Calculations on tetragonal Hf2CoPt9 [P4/mmm, No. 123] with DFT (r2SCAN) yield a DOS at E_F of 0.54 per eV per atom.
With DFT (r2SCAN), we obtain for orthorhombic Nb3WIr4 [Pmmm, No. 47] a DOS at E_F of 0.69 per eV per atom.
Calculations on Au5Zn4 [P63/mcm] with DFT (r2SCAN) yield a DOS at E_F of 0.26 per eV per atom.
With DFT (r2SCAN), we obtain for hexagonal SrMgCu [P-62m, No. 189] a DOS at E_F of 0.68 per eV per atom.
With DFT (r2SCAN), we obtain for orthorhombic La4PdGe3 [Pmm2, No. 25] a DOS at E_F of 0.67 per eV per atom.
With DFT (r2SCAN), we obtain for hexagonal LaIr [P6_3/mmc, No. 194] a DOS at E_F of 0.35 per eV per atom.
Calculations on Nb3Cr8Al [R3m] with DFT (r2SCAN) yield a DOS at E_F of 0.55 per eV per atom.
With DFT (r2SCAN), we obtain for orthorhombic YMg2Pt2 [Cmc2_1, No. 36] a DOS at E_F of 0.43 per eV per atom.
Calculations on trigonal ScHfCu2Ge2 [P3m1, No. 156] with DFT (r2SCAN) yield a DOS at E_F of 0.38 per eV per atom.
Calculations on monoclinic Zr3NiGa3 [C2/m, No. 12] with DFT (r2SCAN) yield a DOS at E_F of 0.63 per eV per atom.
Calculations on orthorhombic Ba3In3Sn8 [Immm, No. 71] with DFT (r2SCAN) yield a DOS at E_F of 0.37 per eV per atom.
With DFT (r2SCAN), we obtain for hexagonal Hf5ZnSn3 [P6_3/mcm, No. 193] a DOS at E_F of 0.63 per eV per atom.